Crystal, Case, Theory, Remark, Result
bare Pt(111), "ordered monolayer of the thiol C11H24OS (R-SH → RS* + ½ H2, R = 11-hydroxyundecyl)", optB88-vdW on rev-vdW-DF2 geometries, "not checked against measurements; a small difference, which magnifies errors", "reaction energy per added molecule (on going from 3.75 to 4.28 per nm², negative if favourable) -2.6 eV; reaction energy per added molecule (on going from 4.28 to 5.00 per nm², negative if favourable) -1.8 eV"
bare rutile TiO2(110), "ordered monolayer of C6H6O (R-OH → RO* + H*, R = phenyl, H* on a surface anion)", rev-vdW-DF2, "not checked against measurements; sensitive to the slab's thickness; a small difference, which magnifies errors; at one density or more, not every molecule is bonded to the surface; at one density or more, protons moved, so the layer isn't quite the equation's product", "reaction energy per added molecule (on going from 3.49 to 5.23 per nm², negative if favourable) -0.5 eV"